DFT results

crystal & symmetry & system & functional & remark & result \\
\hline
the reaction Ru(Me-amd)2* + O* → Ru(CH3NC(CH2)NCH3)(Me-amd)* + OH* on Ru(10-11) & - & Me-amd: N,N'-dimethylacetamidinate & harmonic transition-state theory on optB88-vdW//rev-vdW-DF2 & the same calculation in rev-vdW-DF2 missed its lab check on barriers; a lower path, on which other bonds change too, may exist & log₁₀(k$_{1}$/s⁻¹), forward step, per site with θ = 1 for each adsorbed reactant, T = 200 °C -0.1; log₁₀(k$_{1}$/s⁻¹), forward step, per site with θ = 1 for each adsorbed reactant, T = 300 °C 2.3; log₁₀(k$_{1}$/s⁻¹), forward step, per site with θ = 1 for each adsorbed reactant, T = 400 °C 3.9; log10 of the reverse rate constant in s⁻¹ at 300 °C, per site at unit coverages 3.4 \\
H interstitial defect in a low-density amorphous InGaZnO$_{4}$ network (5.24 g cm⁻³) & - & H in a hydroxyl, charge state q = -1, hydroxyl O attached to Ga at 1.87 Å and to Zn at 2.01 Å, next O 2.02 Å from this H & r2SCAN & a learned potential made the glass; this method's wavenumbers just missed their lab check & ν_O-H (harmonic) 3646 cm⁻¹; O-H bond length 0.968 Å; Bader atomic charge of H 0.58 e \\
reaction CoCp(CO)* → Co(Cp)* + CO* on Co(0001) & - & - & harmonic transition-state theory on r²SCAN+rVV10//rev-vdW-DF2 & the same calculation in rev-vdW-DF2 missed its lab check on barriers; the saddle has no imaginary mode on a rigid slab; the barrier may be far too high, as the path may not begin at the reactant's lowest pose; an earlier saddle may be higher & log10(k$_{1}$/s⁻¹), forward step, T = 200 °C 4.8; log10(k$_{1}$/s⁻¹), forward step, T = 300 °C 6.2; log10(k$_{1}$/s⁻¹), forward step, T = 400 °C 7.2; log10 of the reverse rate constant in s⁻¹ at 300 °C, per site at unit coverages 6.7 \\
hydroxylated α-cristobalite SiO$_{2}$(101) (single silanols, 4.9 OH/nm²) & - & loss peak (mostly the O-H stretch of hydrogen-bonded OH bonded to Si; the higher in wavenumber of 2 such) in the infrared difference spectrum (after less before, reacting groups only, field normal to the surface, 20 cm-1 line width) of the step Hf-O-H* + HfCl4 → Hf-O-HfCl3* + HCl (earlier: HfCl4 binds at O-H and loses Cl as HCl, then H2O replaces the grafted group's Cl with OH, releasing HCl (three times)), 1.6 nm² surface cell & r²SCAN+rVV10 & such values missed their lab check in r2SCAN+rVV10; the product may have lower forms & harmonic frequency 3359 cm⁻¹ \\
O interstitial in an amorphous In-Ga mixed oxide (In:Ga = 1:5 by moles of metal) & - & average over sites & r2SCAN & a learned potential made the glass; not checked against measurements, and a related check on crystals missed; the RPA puts such levels lower in energy & (0/2−) charge transition level below the CBM 1.17 eV \\
bare W(110) slab & - & bis(cyclopentadienyl)dimethylhafnium adsorbed on a full inhibitor layer of butanethiol (bound by BuSH → C4H9* + S* + ½ H2; 2.7 per nm²), less one molecule per cell,, lateral cell area 1.48 nm², under 10 Pa of gas & transition-state theory on r²SCAN+rVV10 & not checked against measurements; with estimated vibrations & log10 of the equilibrium fractional coverage by the intact molecule at 250 °C, ignoring reactions -3.3 \\
hydroxylated α-Al$_{2}$O$_{3}$(0001) slab carrying 15.3 bridging OH groups per square nanometer of surface & - & surface O atom (bonded to H and Al, and to Si of the adsorbate; donating 2 H bonds to O; 0.3 Å above the adsorbate-free surface's top heavy atom) beside intact adsorbed SiH2Cl2, areal coverage of 0.73 per square nanometer & r²SCAN+rVV10 & a bond of the surface opens & interatomic distance between bonded O and H atoms 1.00 Å; interatomic distance between bonded O and Al atoms 1.98 Å; O–Si(ads) bond length 1.74 Å; r(H···O) of the shortest donated H-bond 1.89 Å \\
a-Si$_{3}$N$_{4}$ with an areal density of 4.3 per nm² for NH$_{2}$ and 4.3 per nm² for NH & - & reaction C4H7O2* + H* → nPrCOOH at a full inhibitor layer of butanoic acid (bound by nPrCOOH + NH2* → C4H7O2* + NH3; 4.3 per nm²), surface cell area 1.16 nm² & rev-vdW-DF2//r²SCAN+rVV10 & r2SCAN+rVV10 missed its lab check on layers' densities and losses; its edge-sharing tetrahedra may be unusually reactive; one patch of a glass that a learned potential made; the slab has a lower form & reaction energy to the adsorbed products 2.43 eV; ΔE$_{rxn}$ (separated products) 4.08 eV; energy required to desorb the gaseous product 1.65 eV \\
(110) MgO/BeO superlattice in the rock-salt structure & - & P21/m phase, stress-free 2/1 cation-layer sequence, a ≤ b along the pseudocubic axes & PBEsol on r²SCAN+rVV10 geometries & not checked against measurements & average a-axis dynamical effective charge of magnesium 1.99 e; ⟨Z*$_{bb}$⟩ of Mg 1.99 e; site-averaged BEC of Mg along c 2.03 e; average a-axis dynamical effective charge of beryllium 1.80 e; ⟨Z*$_{bb}$⟩ of Be 1.80 e; site-averaged BEC of Be along c 1.66 e \\
H/Si(100)-(2×1) (1 ML, one H per dimer atom) & - & surface Si atom (bonded to H and Si, and to 2 F of the adsorbate; 0.8 Å above the adsorbate-free surface's top heavy atom) beside reacted ClF3 (split into Cl (on Si) and 3 × F (on Si)), areal coverage of 0.85 per square nanometer & r²SCAN ΔSCF on r²SCAN+rVV10 geometries & other products may be lower & BE(Si 2p3/2) relative to E$_{vac}$ of the surface prior to adsorption (single-line experimental calibration) 106.40 eV; Si 2p3/2 core-level shift with respect to the substrate line 2.55 eV; initial-state component of the Si 2p3/2 binding energy shift with respect to the substrate line 1.25 eV; final-state relaxation term in BE(Si 2p3/2) − BE(substrate Si 2p3/2) 1.30 eV \\
free-standing HfO$_{2}$ slab (parent phase: polar orthorhombic Pca21, orientation: (001), cation layers: 5) & - & c as the polar axis, unpassivated, surface polarity assigned as cleaved & LDA on r²SCAN+rVV10 geometries & not checked against measurements & polymorph energy of the bulk from which the slab was cut, measured from the monoclinic (P21/c) bulk 48.6 meV per cation \\
Ta$_{2}$N & No. 162 & Cl trapped at a vacancy of Ta, Cl coordinated by 5 Ta and 4 N & PBEsol on rescaled r²SCAN geometries & not checked against measurements; the lowest interstitial has a host atom off its site, which may take a high barrier to reach & binding energy E$_{b}$ between the vacancy and the Cl interstitial (zero-point vibrations omitted, positive if binding is favourable) 4.53 eV; energy released when the vacancy captures an interstitial Cl atom (positive if exothermic, with r²SCAN zero-point correction) 4.55 eV \\